DFT results

Q: What does Stillinger-Weber (force field) give for a two-dimensional structure of Mo₂Te₂SeS?
A: The mixing enthalpy ΔH_mix with respect to Mo₂SeS₃ and Mo₂Te₃Se in the same 2D structure is 31.40 meV per atom.